First-principles data

formula, space group, case, theory, remark, result
the gas-phase protolysis AlH(CH3)2 + HN(CH3)2 → AlH(N(CH3)2)(CH3) + CH4, -, -, PBE0-D3(BJ)//ωB97X-D3(BJ), -, enthalpy of reaction at 298 K -98.6 kJ/mol
beta-Ga2O3, "C2/m, No. 12", "point defect As(Ga), at the Ga site with 6 O neighbors (average distance 2.00 Å), spin moment 1 μB in the +1 charge state and 0 μB in the 0 charge state, with the +1 charge state in a metastable structure", HISS, "one charge is never the lowest (negative U); such barriers missed their lab check, and real ones can be far lower", "classical barrier to electron trapping by the defect in charge state +1, from configuration-coordinate curves 0.11 eV; activation barrier for capture of an electron at charge +1, Marcus model 0.09 eV"
clean monoclinic HfO2 (-111) surface, -, "reaction InMe2* → InMe* + Me* (further dissociation; following InMe3 → InMe2* + Me*; the grafted In is bonded to two O of the surface), simulation cell of area 1.31 nm²", HSE06-D3(BJ)//r2SCAN+rVV10, -, theoretical thin-slab Eg including surface states prior to reaction 4.26 eV; highest occupied level of the slab relative to the vacuum level before the reaction -6.10 eV; pre-reaction slab LUMO (vs. vacuum) -1.84 eV; theoretical thin-slab band gap including surface states at the transition state 4.01 eV; theoretical E_LUMO − E_HOMO of the thin slab with the products on the surface (surface states counted) 3.94 eV
"bare WC(0001), ending in W", -, "ordered monolayer of the carboxylic acid C5H10O2 (R-COOH → RCOO* + ½ H2, R = butyl), grafting density 5.47 molecules/nm², 2 per simulation cell", optB88-vdW on rev-vdW-DF2 geometries, "not checked against measurements; a carboxylate has bent over, and binds through its carbon too", monolayer formation energy per molecule from the uncoated substrate and the vapor (negative values favorable) -2.58 eV
ordered AlSb0.125As0.875, "F-43m, No. 216", "point defect Sn(Al), ordered-alloy host, Wyckoff position 16e, coordinated by 4 As atoms (mean bond length 2.48 Å)", DD-RSH-CAM, -, nearest-neighbor Sn-As distance (charge state +1) 2.61 angstrom; off-centre displacement of the Sn atom at charge +1 0.02 angstrom; nearest-neighbor Sn-As distance (charge state 0) 2.67 angstrom; off-centre displacement of the Sn atom at charge 0 0.15 angstrom
RuSi, "Pm-3m, No. 221", Cu diffusing interstitially, r2SCAN, not checked against measurements, "Em (3D) 0.49 eV; transition-state solution energy of Cu, highest saddle, vs. elemental bulk Cu 6.91 eV"
gaseous hmds, -, name: bis(trimethylsilyl)aminyl radical, G0W0@ωB97X-D3(BJ)//ωB97X-D3(BJ), not checked against measurements, "negative of the energy of occupied level 19 relative to vacuum, counted from the highest, degenerate levels grouped 22.6 eV; negative of the energy of occupied level 20 relative to vacuum, counted from the highest, degenerate levels grouped 22.9 eV; negative of the energy of occupied level 21 relative to vacuum, counted from the highest, degenerate levels grouped 24.1 eV; negative of the energy of occupied level 22 relative to vacuum, counted from the highest, degenerate levels grouped 25.2 eV"
amorphous In-Zn-O with In:Zn = 5:1, -, "O atom (bonded to 2 In and 2 Zn; 2.26 Å from the defect) at interstitial H (charge -1; as a hydroxyl; nearest metals Zn at 2.5 Å, Zn at 2.7 Å, In at 2.8 Å, In at 2.8 Å and In at 2.9 Å)", LAK on r2SCAN geometries, "such values missed their lab check; a learned potential made the glass; it may ionize in a larger cell; metals trap two of the electrons, and in HSE06 such forms are almost never as stable as charge +1", ¹⁷O quadrupole coupling C_Q (eQV_zz/h) 3.90 MHz
ordered Mg0.5Zn0.5Se, "P-4m2, No. 115", "point defect Ta(Zn), ordered alloy, under the most favorable growth conditions for the defect, Δμ_Ta = -0.11 eV and Δμ_Zn = -0.21 eV relative to the elemental phases", r2SCAN+rVV10 with HSE06 band edges, not checked against measurements, defect formation energy of the +2 charge state for EF at the valence band edge -0.54 eV; defect formation energy of the +1 charge state for EF at the valence band edge 0.70 eV; defect formation energy of the 0 charge state for EF at the valence band edge 3.45 eV; defect formation energy of the -1 charge state for EF at the valence band edge 6.30 eV; defect formation enthalpy with the Fermi energy at midgap 2.17 eV
"hydroxylated α-cristobalite SiO2(101) (single silanols, 4.9 OH/nm²)", -, "O atom (in C4H10GaO3; bonded to H and O; donating an H bond to O) of the adsorbed product of the step O-GaEt2* + O3 → O-GaEt(CH2CH2-OOOH)* (earlier: GaEt3 binds at O-H and loses Et as C2H6), surface coverage 0.61 nm⁻²", HSE06 ΔSCF on r2SCAN+rVV10 geometries, "its lab check passed, but had no case like this; the product may have lower forms; less sure, as electrons probably drifted into a level that the hole pulls down", "O 1s binding energy (referenced to the vacuum level of the adsorbate-free surface, calibrated to one measured line) 538.83 eV; O 1s chemical shift referenced to the substrate's own O 1s line 0.87 eV"
NbF4 + GeH3F abstraction channel of the gas-phase NbF5 + GeH3 reaction, -, -, CCSD(T)//ωB97X-D3(BJ), "the same calculation in ωB97M-V missed its lab check on activation energies; its basis overbinds saddles with such heavy atoms, so the barrier is probably too low", "enthalpy of activation at 298 K (doublet pathway, from separated reactants) 18.3 kJ/mol"
near-interface O vacancy in HfO2/GaN(0001), -, "0.8 Å into the amorphous HfO2 from interface 1, the Ga face, (0001), of GaN against HfO2, at a site bonded to 1 Ga + 2 Hf, Fermi level at the VBM of GaN, against O2 molecules", r2SCAN, one site in one model; includes a wider rearrangement of the stack; not converged with the cell's size; a lower structure may be missing; not checked against measurements, defect formation energy in charge state +2 2.29 eV
the aqueous cleavage of the Si-B bond of SiF3-BH3⁻ (a cluster model of boron-doped silicon) by water, -, "3 further explicit waters, in pure water, associative path", ωB97M-V/C-PCM//B3LYP-D4, this method missed its lab check; the change with temperature is unreliable, log10 of the pseudo-first-order Eyring rate constant per bond in s⁻¹ at 80 °C in pure water -9.8; log10 of the pseudo-first-order Eyring rate constant per bond in s⁻¹ at 160 °C in pure water -7.2
single Bi adatom at a close-packed step on the Al(100) surface, -, -, transition-state theory on PBEsol with r2SCAN+rVV10's prefactor, "the same calculation in r2SCAN+rVV10 missed its lab check on barriers; the prefactor is assumed, and may be tenfold off", exchange rate per path for step descent at 25 °C 3.7e-05 s⁻¹; exchange rate per path for step descent at 100 °C 0.080 s⁻¹; exchange rate per path for step descent at 250 °C 500 s⁻¹; exchange rate per path for step descent at 400 °C 63000 s⁻¹
self-trapped holes (a peroxide at charge +2) in amorphous In-Ga-Zn oxide (In:Ga:Zn = 4:2:3), -, "EF at E_CBM, compared with the undefected film", r2SCAN, "a learned potential made the glass; not checked against measurements, and a related check on crystals missed", "SD over sites of ΔHf at EF = EV, q = +2 0.32 eV"
gaseous WF4(OH), -, name: tetrafluoro(hydroxo)tungsten, binary-encounter-Bethe (BEB) theory on G0W0 levels//ωB97X-D3(BJ), not checked against measurements, "σ_ion (total, electron impact, 10 eV) 0.0434 Å²; σ_ion (total, electron impact, 12 eV) 0.144 Å²; σ_ion (total, electron impact, 15 eV) 0.353 Å²; σ_ion (total, electron impact, 20 eV) 1.96 Å²; σ_ion (total, electron impact, 30 eV) 5.26 Å²; σ_ion (total, electron impact, 50 eV) 8.71 Å²"
the reaction HCO* → CH* + O* on Si/Ti-terminated C54-TiSi2(131) (axes a < b < c), -, -, RPBE//rev-vdW-DF2, -, "ETS − EIS, with the adsorbed reactant as initial state 1.00 eV"
unfunctionalized (0001) face of hexagonal La2O3, -, "S atom (in SH; bonded to H, and to 3 La of the surface) of reacted H2S (split into SH (on La) and H (on O)), surface coverage 0.83 nm⁻²", r2SCAN on r2SCAN+rVV10 geometries, "other products may be lower; a little less sure, as it converged slowly", "final-state Bader charge of S, including the core-hole charge -0.39 e; extra electrons in the adsorbate's Bader volumes with the core hole relative to the ground state (overestimate of charge transfer) 0.25"
3C-SiC, "F-43m, No. 216", "vacancy-assisted diffusion of substitutional S on Si sites, path: the lowest for long-range travel, charge +1", r2SCAN, not checked against measurements, "lowest eigenvalue of the saddle-point elastic dipole tensor relative to the orientation-averaged ground state (positive for lattice expansion) -5.8 eV; ΔP2 (ΔP1 ≤ ΔP2 ≤ ΔP3), principal values of the saddle-point elastic dipole minus the orientation-averaged ground-state dipole, positive = expansive 10.2 eV; maximum eigenvalue of the elastic dipole difference P_saddle − ⟨Pgs⟩, with ⟨ ⟩ the average over orientations (positive = expansive) 27.4 eV"
amorphous Ga-Zn-O with Ga:Zn = 1:5, -, "O atom (bonded to 4 Zn; 2.91 Å from the defect) at an O vacancy holding one H (charge -1; as H on metal; the missing O was bonded to 5 Zn; nearest metals Zn at 2.0 Å, Zn at 2.0 Å, Zn at 2.2 Å, Zn at 2.4 Å and Zn at 2.5 Å)", LAK on r2SCAN geometries, "such values missed their lab check; a learned potential made the glass; it may ionize in a larger cell; metals trap two of the electrons, and in HSE06 such forms are almost never as stable as charge +1; the sign means little, as η is near 1", ¹⁷O quadrupole coupling C_Q (eQV_zz/h) -3.14 MHz
hydroxylated m-ZrO2(-111) slab with 4.5 bridge-bonded OH per nm² of surface, -, "O atom (bonded to H and C, and to Zr of the surface; donating an H bond to O) of intact adsorbed CF3COOH, surface coverage 0.75 nm⁻²", r2SCAN+rVV10, "at best metastable, as a reacted form is lower; a bond of the surface opens", interatomic distance between bonded O and H atoms 0.99 angstrom; interatomic distance between bonded O and C atoms 1.43 angstrom; adsorbate–substrate bond distance d(O–Zr) 2.66 angstrom; H-to-acceptor separation in the H bond donated to oxygen 1.67 angstrom; z coordinate relative to the highest non-hydrogen atom of the slab without adsorbate 0.7 angstrom
amorphous HfO2 between TaN(001) electrodes with 4.8 more O per nm², -, O atom (bonded to 2 Hf at 2.01 to 2.18 Å and 1 Ta at 2.03 Å; 2.2 Å from the defect's centre; 2.1 Å into the amorphous HfO2 from the electrode's outer plane) at interstitial H (1.8 Å into the amorphous HfO2 from the electrode's outer plane) in a stack, PBEsol ΔSCF on r2SCAN geometries, "atoms' shifts narrowly missed their lab check; one small model of the interface; the stack has a lower, rebuilt form; the shift's zero is unsure by a few tenths of an eV", "O 1s binding energy shift with respect to the average in defect-free amorphous HfO2 at 3–5.5 Å from the metal -0.63 eV; initial-state term of ΔEB(O 1s) relative to the mean EB at 3–5.5 Å from the metal in defect-free amorphous HfO2 -0.33 eV; O 1s ΔBE, final-state part (ref. mean line 3–5.5 Å from the metal in defect-free a-HfO2) -0.30 eV"
cubic diamond (C), -, "point defect S(C), spin magnetic moments of 1 and 0 μB in charge states +1 and 0, respectively", HSE06, such values missed their lab check, "Franck–Condon relaxation energy in charge state +1 after a vertical transition from charge state 0 0.56 eV; HR factor, q = +1, starting at the q = 0 geometry 10; 1D effective phonon energy ħΩ, charge +1, +1/0 CCD 55 meV; Franck–Condon relaxation energy in charge state 0 after a vertical transition from charge state +1 0.56 eV; HR factor, q = 0, starting at the q = +1 geometry 8.5; 1D effective phonon energy ħΩ, charge 0, +1/0 CCD 66 meV"
Ru on the Si site at the tetragonal MoSi2(110)/Si-terminated 3C-SiC(111) coincidence interface, -, "substituting for Si 0.7 Å from the interface plane, one solute atom per 0.71 nm², matched at 4:9 surface cells, rotated by 0.1°, SiC strained by -2% and -2.3%", r2SCAN, "not checked against measurements; an idealized interface, with no sites tried inside the SiC; may not be fully relaxed", "solute binding energy relative to a substitutional site in bulk MoSi2, negative if bound -2.95 eV"